Calculated properties

La4Al6O15 [C2/c]
functional: evGW0
calculated band gap: 8.2 eV

AlSb(100) (F4̄3m)/ScNiSb(100) (F4̄3m) heterointerface, coincidence cell 3
functional: r2SCAN+rVV10 with HSE06 band edges
valence-band offset (AlSb minus ScNiSb): -0.359 eV
conduction-band offset (AlSb minus ScNiSb): 0.835 eV

YTaO₄(001) (P2/c) grown on MgS(100) (Fm3̄m)
functional: r2SCAN+rVV10
separation work: 1.48 J/m²
shortest film–substrate distance: 2.01 Å
interface dipole: 0.0144 eV

Ca₃SiO(110) (Pnma) grown on ZrSiO₄(100) (I4₁/amd)
functional: r2SCAN+rVV10
separation work: 1.25 J/m²
shortest film–substrate distance: 2.31 Å
interface dipole: -1.06 eV

Fm-3m Rh(110) on I-42d CuBS2(110)
functional: r2SCAN+rVV10
shortest film–substrate distance: 2.04 Å
interface dipole: -0.361 eV

V(110) (Im3̄m) contact to AlInAs₂(100) (P4̄m2) [zincblende (110)]
functional: r2SCAN+rVV10 with HSE06 band edges
remark: this method failed a lab check: a barrier's change between two metals on one substrate
n-SBH: 0.264 eV
p-SBH: 1.13 eV

CrB-type tantalum monoboride
functional: r2SCAN meta-GGA
magnetic moment per atom: 0.0 μB/atom

Ni₃B(011) (Pnma) grown on AlNbO₄(110) (C2/m)
functional: r2SCAN+rVV10
remark: this method failed a lab check: work of separation
separation work: 1.53 J/m²

Pnnm OsP2(101) on I-42d ZnGeAs2(100)
functional: r2SCAN+rVV10
separation work: 1.59 J/m²
shortest film–substrate distance: 2.34 Å
interface dipole: 0.962 eV

Fm-3m PaN(111) on Imma MgB7(001)
functional: r2SCAN+rVV10 with HSE06 band edges
remark: this method failed a lab check: a barrier's change between two metals on one substrate
n-SBH: 0.576 eV
p-SBH: 1.58 eV

Zn2GaO2N [P63mc]
functional: r2SCAN+rVV10
volume: 12 Å^3/atom

F-43m AlAs(110) on P63/mmc BN(0001)
functional: r2SCAN+rVV10
separation work: 0.246 J/m²
shortest film–substrate distance: 3.45 Å
interface dipole: 0.226 eV